Calculated properties

a-InGaZnO4 (low density, 5.53 g/cc), In atom (bonded to 6 O; to 5 O without the defect; 3.25 Å from the defect) at interstitial H (charge -1; as a hydroxyl; nearest metals Ga at 2.6 Å, Ga at 2.7 Å, Zn at 2.8 Å, In at 2.9 Å and In at 3.0 Å) / r2SCAN meta-GGA (remark: such values missed their lab check, which had only other elements; a learned potential made the glass; metals trap two of the electrons, and in HSE06 such forms are almost never as stable as charge +1; includes a lasting rearrangement of the glass) / C_Q(¹¹⁵In) 174 MHz / electric field gradient asymmetry parameter 0.81
HfO2:Sn (polar orthorhombic, Pca2_1) with Sn on 6.25% of cation sites and 1.56% of O sites vacant, the vacancies uncompensated, zero external stress, single Hf30Sn2O63 SQS cell, lowest-lying free (unconstrained) switching path found, 32-f.u. cell / r2SCAN meta-GGA (remark: not checked against measurements; the path passes a structure below both polar states; the saddle is unconfirmed; a path that begins at a vacancy wasn't tried) / polarisation switching barrier 70.2 meV per formula unit
monoclinic hafnia, oxygen divacancy (Va(O)–Va(O)), charge +1, spin 1/2, on the O site with 4 Hf at a mean 2.20 Å and the O site with 3 Hf at a mean 2.08 Å, about C1 symmetry, nucleus: O with 3 Hf at 2.05 to 2.10 Å, 3.64 Å from the atom with the most spin / HSE06 hybrid DFT / p-orbital spin population in the atom's PAW sphere 0.011 electrons
amorphous In-Ga-Zn oxide (In:Ga:Zn = 1:1:2), O atom (bonded to 1 In, 1 Ga and 2 Zn; to 1 In, 1 Ga and 1 Zn without the defect; 2.09 Å from the defect) at an O vacancy (charge +2; the missing O was bonded to 2 Ga and 1 Zn; nearest metals Ga at 1.7 Å, Zn at 1.9 Å, Ga at 1.9 Å, Zn at 3.3 Å and In at 3.3 Å) / LAK on r2SCAN geometries (remark: such values missed their lab check; a learned potential made the glass; the structure isn't a minimum in HSE06; includes a lasting rearrangement of the glass) / ¹⁷O C_Q 3.11 MHz
the gas-phase dissociative ionization e⁻ + CF3CF2CH3 → CF3CF2CH2 + H⁺ + 2 e⁻, parent molecule: 1,1,1,2,2-pentafluoropropane / PBE0-D3(BJ)//ωB97X-D3(BJ) / thermochemical onset at 0 K 17.96 eV
monolayer H-MoTe2 on a polar monolayer of α-In2Se3-type Ga2S3, 1×1 on 1×1 cells, the polar layer strained to fit, the polar layer's dipole towards H-MoTe2, which lies on its fourfold side / HSE06-D3(BJ) on r2SCAN+rVV10 geometries (remark: not checked against measurements) / ΔV (vacuum above minus vacuum below) 1.670 V
bare NiSi(010), in the setting Pnma, whose b is the shortest axis, F atom (in FSi; bonded to Si) of reacted SiF2 (split into FSi (on Ni and Si) and F (on Si)), coverage 0.89 per nm² / RPBE ΔSCF on r2SCAN+rVV10 geometries (remark: not checked against measurements; the thin slab distorts; the surface is metastable, as it has a lower form; other products may be lower) / BE(F 1s) + Φ(adsorbate-free surface) − BE(F 1s, F bonded to Si in SiF2 gas) -3.51 eV
a single Mo adatom on α-cristobalite SiO2(101) with 4.9 Cl per nm², unreacted with the surface / r2SCAN+rVV10 (remark: this method missed its lab check; rests on an intact structure that is metastable against reacting with the surface) / −E_ads, relative to the free atom (positive for stable adsorption) 0.24 eV
B3V2 [Cmcm] / DFT (PBEsol) (remark: not checked against measurements) / ρ₀λ product along a (constant mean free path approximation) 10.6 ×10⁻¹⁶ Ω m² / product of bulk resistivity and electron mean free path for current along b, with constant mean free path 13.0 ×10⁻¹⁶ Ω m² / ρλ along the c axis at constant λ 7.81 ×10⁻¹⁶ Ω m² / (ρ₀λ)_avg, average over transport directions, constant mean free path 10.0 ×10⁻¹⁶ Ω m²
gaseous tetrakis(trifluorophosphine)platinum (Pt(PF3)4), Pt atom (bonded to 4 P), free molecule / HSE06 ΔSCF on r2SCAN+rVV10 geometries (remark: its lab check passed, but lacked some of these elements; its calibration, in a metal, may not carry over; less sure for a transition metal in a compound) / Pt 4f7/2 ionization potential (IP, relative to vacuum, aligned to one experimental line) 80.48 eV
AlN, layered hexagonal, buckling suppressed by constraint, cation-site dopants Be (12.5%) and Si (12.5%), no applied stress, one SQS realization with cell contents Al36Be6Si6N48 / DFT (PBEsol) (remark: the same calculation in HSE06 missed its lab check) / calculated Eg (counting any defect levels) 2.81 eV
pre-reaction complex of the gas-phase insertion NbI5 + SiH2 → Nb(SiH2I)I4, in the singlet electronic state / ωB97M-V//ωB97X-D3(BJ) (remark: not checked against measurements) / 298 K enthalpy referenced to the isolated reactants -131.0 kJ mol⁻¹
clean (111) facet of Cu, reaction Ru(EtCp)2 → Ru(EtCp)* + EtCp* (Ru(EtCp)2 = bis(ethylcyclopentadienyl)ruthenium) at a full inhibitor layer of iodoethane (bound by EtI → C2H5* + I*; 2.7 per nm²), less one molecule per cell,, in-plane cell area 1.48 nm², pressure of the gas 10 Pa / transition-state theory on r2SCAN+rVV10 (remark: not checked against measurements; an unconfirmed saddle; the inhibitors move aside, over an unknown barrier; with estimated vibrations) / log10 of net reaction events per site per second at 150 °C, disregarding competing reactions -15.8 / log10 of net reaction events per site per second at 250 °C, disregarding competing reactions -12.9 / log10 of net reaction events per site per second at 350 °C, disregarding competing reactions -11.0
Ga2Se3 analogue of monolayer α-In2Se3, at +4% biaxial strain, in a form with sixfold metals and the middle anion centred (AbCaB), on the polar form's lattice / r2SCAN meta-GGA (remark: not checked against measurements) / total energy referenced to the polar state 699.68 meV per 5-atom cell
the gas-phase dissociative electron attachment e⁻ + Ti(NHMe)(OMe)3 → Ti(OMe)3⁻ + NHMe / PBE0-D3(BJ)//ωB97X-D3(BJ) (remark: not checked against measurements) / thermochemical onset at 0 K 3.15 eV
amorphous TiO2 with 4.1 OH per 100 Å² of surface, reaction O-[C4H12NSi]* + HfCl4 → O-HfCl3* + [C4H12NSi]Cl* at a full inhibitor layer of bis(dimethylamino)dimethylsilane (bound by SiMe2(NMe2)2 + H* → SiC4H12N* + C2H7N; 2.0 per nm²), less one molecule per cell,, in-plane cell area 1.46 nm², pressure of the gas 10 Pa / transition-state theory on rev-vdW-DF2//r2SCAN+rVV10 (remark: not checked against measurements; a higher saddle may lie on the way; one patch of a glass that a learned potential made; the product can fall back, so it assumes a further step that takes 1 s; with estimated vibrations) / log10 of net reaction events per site per second at 150 °C, disregarding competing reactions -11.3 / log10 of net reaction events per site per second at 250 °C, disregarding competing reactions -9.2 / log10 of net reaction events per site per second at 350 °C, disregarding competing reactions -9.1
step with initial state cyclo[C(CH(CH3)2)CHCHC(CH2)CHCH]* and final state cyclo[C(C(CH3)2)CHCHC(CH2)CHCH]* + H* on Ru (0001) / harmonic transition-state theory on optB88-vdW//rev-vdW-DF2 (remark: the same calculation in rev-vdW-DF2 missed its lab check on barriers) / log10 of the forward rate coefficient in s⁻¹ at 200 °C 7.7 / log10 of the forward rate coefficient in s⁻¹ at 300 °C 8.6 / log10 of the forward rate coefficient in s⁻¹ at 400 °C 9.2 / lg(k_rev/s⁻¹) at 300 °C, site-normalised, unit coverages 6.8
bare Mo(110), surface Mo atom (bonded to 10 Mo, and to As of the adsorbate; 0.1 Å above the adsorbate-free surface's top heavy atom) beside intact adsorbed AsH3, coverage 0.89 per nm² / RPBE ΔSCF on r2SCAN+rVV10 geometries (remark: its lab check passed, but had no case like this; at best metastable, as a reacted form is lower) / Mo 3d5/2 core-electron binding energy (CEBE) from EF on a scale anchored to one measured line 227.60 eV / EB(Mo 3d5/2) − EB(substrate Mo 3d5/2) -0.30 eV
otherwise adsorbate-free Si(001)-(2×1) capped by one monolayer of Ge, reaction SiH2* → SiH* + H* (decomposition of an adsorbed fragment; the group's H moves to a surface Ge atom that is two bonds from its site) bridging the two atoms of one dimer (Ge and Ge), 2.36 nm² supercell / transition-state theory on HSE06-D3(BJ)//r2SCAN+rVV10 (remark: r2SCAN+rVV10 missed its lab check on barriers; the path was followed in a higher electronic state) / decadic logarithm of the kinetic constant for passing over the barrier, k in s⁻¹, at 400 °C 2.7 / decadic logarithm of the kinetic constant for passing over the barrier, k in s⁻¹, at 600 °C 5.0 / decadic logarithm of the kinetic constant for passing over the barrier, k in s⁻¹, at 800 °C 6.5 / decadic logarithm of the kinetic constant for passing over the barrier, k in s⁻¹, at 1000 °C 7.5
aqueous cleavage of the Si-O bond of Si(OH)3-OAl(OH)3⁻ (a cluster model of a silicate of Al) by HF, 3 additional explicit H₂O, etchant at 1 mol L⁻¹, associative reaction path / ωB97M-V/SMD//B3LYP-D4 (remark: this method missed its lab check; includes the metal's uptake of water; the metal may hold too few waters; forms with a further bridge, which can be much lower, were left out) / product-complex free energy at 25 °C, referenced to the free reactants 4.0 kJ mol⁻¹
single gas-phase pair of neutral Nb and Ta atoms, zero of energy at infinitely separated atoms, lowest electronic state obtained / scalar-relativistic MP2 (remark: not checked against measurements) / interaction energy at a separation of 0.9 Å 349.4 eV / interaction energy at a separation of 1 Å 207.2 eV
SiI3N(C(CH3)(NCH(CH3)2))(CH(CH3)2)* decomposition to SiI3* and iPr-amd* on CoSi(100) with Co/Si termination, iPr-amd: N,N'-diisopropylacetamidinate / harmonic transition-state theory on RPBE//rev-vdW-DF2 (remark: an adsorbate has partly split; a lower, chelated state may have been missed; only an estimate, as no saddle converged) / log10 of the forward rate coefficient in s⁻¹ at 200 °C -3.3 / log10 of the forward rate coefficient in s⁻¹ at 300 °C -0.4 / log10 of the forward rate coefficient in s⁻¹ at 400 °C 1.7
diamond-cubic Ge [Fd-3m], P on Ge's site next to P on Ge's site, in its lowest form at each charge / HSE06 hybrid DFT (remark: the pair may not be bound) / formation energy relative to the unstrained crystal at -1.5% hydrostatic volume strain, charge +2, Fermi energy at the valence band edge -40 meV / formation energy relative to the unstrained crystal at +1.5% hydrostatic volume strain, charge +2, Fermi energy at the valence band edge 37 meV / ΔEf at -2% biaxial strain in the (001) plane, lowest-energy defect orientation, q = +2, EF = E_VBM 122 meV / formation energy at -1% strain under [110] uniaxial stress relative to the unstrained crystal, charge state +2, energetically most favourable orientation, Fermi level at the valence band maximum 117 meV / formation energy at +1% strain under [110] uniaxial stress relative to the unstrained crystal, charge state +2, energetically most favourable orientation, Fermi level at the valence band maximum 101 meV
gaseous ZrCl4(py)⁺, doublet, cation of: tetrachloro(pyridine)zirconium / ωB97X-D3(BJ) / maximum Hirshfeld atomic spin population for Cl 0.51 / Hirshfeld spin population on the pyridine ligand 0.00